Calculated properties

Task: estimate the rev-vdW-DF2 result for Ru(C2H5)Cp(CO)2 adsorbed on Ru(0001) precovered with 1.3 (Cp) per nm² (1.59 nm² cell).
Answer: shortest adsorbate-surface Ru-Ru bond length 2.77 Å, d(C_ads–Ru_surf), shortest 1.94 Å, d(O_ads–Ru_surf), shortest 2.23 Å, longest Ru-C bond length in the adsorbate 2.31 Å, longest C–C bond in the adsorbed species 1.52 Å and longest C-O bond length in the adsorbate 1.25 Å

Task: estimate the rev-vdW-DF2 result for RuO4 on CsCl-type RuSi(110) terminated by both Ru and Si.
Answer: shortest adsorbate-surface Ru-Ru bond length 2.37 Å, d(Ru_ads–Si_surf), shortest 2.89 Å, d(O_ads–Si_surf), shortest 1.66 Å and longest Ru-O bond length in the adsorbate 2.08 Å

Q: What does r²SCAN+rVV10 give for (2,4-dimethylpentadienyl)(ethylcyclopentadienyl)ruthenium adsorbed on bare RuAl(110) (coverage 1.00 per nm², intact) (remark: partly dissociated, with a bond stretched by over 18%)?
A: The shortest Ru(ads)–Ru(surf) bond is 2.75 Å, the length of the shortest adsorbate-to-surface Ru-Al bond is 2.57 Å, the length of the shortest adsorbate-to-surface C-Ru bond is 2.16 Å, the length of the shortest adsorbate-to-surface H-Ru bond is 1.81 Å, the largest change in Ru-C bond length on adsorption is 0.882 Å and the largest change in C-H bond length on adsorption is 0.104 Å.